First-principles data

Crystal	Symmetry	Case	Functional	Result
NbWMoSe6	P3m1	-	PBEsol+SOC	density of states within about 0.2 eV of the Fermi level 0.323 states/eV per atom
orthorhombic dimolybdenum carbide	-	(100) biaxial strain, ε = +0.5%	HSE06	volume 12.2 Å³/atom